MnNbTe2 (space group Cmce)
functional: r²SCAN+rVV10
Bader partial charge averaged over Mn sites: 0.46 e
Bader partial charge averaged over Nb sites: 0.91 e
Bader partial charge averaged over Te sites: -0.68 e

Ca2Pt2Zn15 (space group R-3m)
functional: DFT (r2SCAN)
Bader partial charge averaged over Ca sites: 1.39 e
Bader partial charge averaged over Pt sites: -1.00 e
Bader partial charge averaged over Zn sites: -0.05 e

MgMn2Pd9 (space group P4/mmm)
functional: DFT (r2SCAN)
Bader partial charge averaged over Mg sites: 1.62 e
Bader partial charge averaged over Mn sites: 0.98 e
Bader partial charge averaged over Pd sites: -0.40 e

PrPdAl (space group P-62m)
functional: DFT (r2SCAN)
Bader partial charge averaged over Pr sites: 1.41 e
Bader partial charge averaged over Pd sites: -1.96 e
Bader partial charge averaged over Al sites: 0.54 e

Sr3ZnRhO6 (space group R-3c)
functional: DFT (r2SCAN)
Bader partial charge averaged over Sr sites: 1.59 e
Bader partial charge averaged over Zn sites: 1.27 e
Bader partial charge averaged over Rh sites: 1.49 e
Bader partial charge averaged over O sites: -1.25 e

Sr2FeAs2O6 (space group C2/m)
functional: r²SCAN+U
Bader partial charge averaged over Sr sites: 1.60 e
Bader partial charge averaged over Fe sites: 1.49 e
Bader partial charge averaged over As sites: 1.62 e
Bader partial charge averaged over O sites: -1.32 e

ScMnRu2C (space group P4/mmm)
functional: DFT (r2SCAN)
Bader partial charge averaged over Sc sites: 1.58 e
Bader partial charge averaged over Mn sites: 0.58 e
Bader partial charge averaged over Ru sites: -0.46 e
Bader partial charge averaged over C sites: -1.24 e

Ta2SnB (space group P63/mmc)
functional: DFT (r2SCAN)
Bader partial charge averaged over Ta sites: 1.22 e
Bader partial charge averaged over Sn sites: -0.66 e
Bader partial charge averaged over B sites: -1.78 e